DFT results

ZrW4Se10 in No. 164 / r2SCAN+rVV10 / energy of formation: -0.52 eV/atom
Ba3SrZn3F14 in No. 157 / r²SCAN / energy of formation: -3.54 eV/atom
TaSi in No. 65 / r²SCAN / energy of formation: -0.21 eV/atom
Hf2N2Se in No. 194 / vdW-DF3-opt1 / energy of formation: -1.88 eV/atom
Ca2CN2H2 in No. 164 / PBEsol / energy of formation: -0.77 eV/atom
Ba3MoS6 in No. 12 / PBEsol / energy of formation: -1.33 eV/atom
LaMn2Si2N in No. 65 / PBEsol / energy of formation: -0.70 eV/atom
LaIrSn2 in Cmcm / r2SCAN+rVV10+SOC (remark: doubtful: it includes the strain energy of another functional's geometry) / energy of formation: -0.77 eV/atom
AgZnAlSe3 in No. 8, Cm-type order, 57% pairs of dissimilar atoms / HSE06 / energy of formation: -0.77 eV/atom
Pb5Bi2O2 in P4/mmm / SevenNet-0 (machine-learned potential) (remark: doubtful: it relaxed to a cell whose proportions differ from the given one's by over 8%) / energy of formation: -0.33 eV/atom
GaB5N3Sb3 in No. 8 / PET-OMAD-S (machine-learned potential) / energy of formation: -0.05 eV/atom
BaZn7O8 in No. 156 / LAK (remark: doubtful: it includes the strain energy of another functional's geometry) / energy of formation: -1.83 eV/atom
CaBi2GeO6 in No. 146 / r²SCAN / energy of formation: -1.87 eV/atom
Si6Sn5 in No. 15 / PBEsol / energy of formation: 0.27 eV/atom
Co3PtN in No. 115 / PBEsol (remark: not the ground state) / energy of formation: -0.02 eV/atom
ordered W0.5Mo0.5STe in No. 160 / rev-vdW-DF2 / energy of formation: -0.50 eV/atom